DFT results

Q: What does rVV10 give for the (11-20) CuPt-ordered In0.5Al0.5P surface (R3m, #160) (4.0 Å film) (remark: doubtful: it includes the strain energy of another functional's geometry)?
A: The surface energy is 0.7 J/m2.

Q: What does GGA-PBE give for the (001) Br1 Nb1 Se1 surface (F-43m, #216) (15.5 Å film) (remark: doubtful: it includes the strain energy of another functional's geometry)?
A: The surface energy is 0.1 J/m2.

Q: What does GGA-PBEsol give for the (110) B1 ScS surface (3.6 Å film)?
A: The surface energy is 1.2 J/m2.

Q: What does r²SCAN give for the (110) Nb1 Rh1 surface (P4/mmm, #123) (4.0 Å film)?
A: The surface energy is 2.5 J/m2.